NiCu₅ (space group Cmmm, orthorhombic), at p = 10 GPa
functional: r²SCAN
electronic density of states near the Fermi level (within about 0.2 eV): 0.348 states/eV per atom